CsSn2Bi2 intermetallic (I4/mmm) / r²SCAN+rVV10 / plasma energy along the a direction: 5.51 eV / plasma frequency for light polarized along b: 5.51 eV / Drude plasma frequency for E ∥ c: 1.49 eV / largest plasma energy ħω_p along any direction: 5.51 eV
RhBi2 (P21/c) / r²SCAN+rVV10 / plasma energy along the a direction: 1.88 eV / plasma frequency for light polarized along b: 2.32 eV / Drude plasma frequency for E ∥ c: 2.25 eV / largest plasma energy ħω_p along any direction: 2.32 eV